DFT results

[r2SCAN on HSE06 geometries] monoclinic HfO2, interstitial tantalum (Ta(i)), charge 0, spin 1/2, about C1 symmetry, nucleus: Ta with 6 O at 2.07 to 2.35 Å and 3 Hf at 2.60 to 2.83 Å, part of the defect and with the most spin (remark: transition-metal guests' couplings missed their lab check; the orbital term is left out, and may be large; the isotropic part lacks core polarization; in a test radical the isotropic part was over 25% off the all-electron value): dipolar hyperfine coupling constant of ¹⁸¹Ta (T in A∥ = a_iso + 2T) = 102 MHz